First-principles data

SCAN run on RaPdO2 in Cmcm, Vac_Pd⁰ defect, cell size N_atoms = 32 (remark: doubtful: the moment doesn't fit the electron count, so bands are partly filled on this k-mesh) finished: net μ_spin per cell = 1.266 μB, maximum local spin moment = 0.290 μB